cuprite (red copper oxide), complex of a H interstitial and N replacing O, charge 0, atom: Cu with 1 N at 1.87 Å and 1 O at 1.88 Å, 1.9 Å from the defect by PBEsol ΔSCF on r2SCAN geometries (remark: such values missed their lab check, which had only other elements) => binding-energy shift of the Cu 2p photoemission peak from its position in the defect-free material 0.15 eV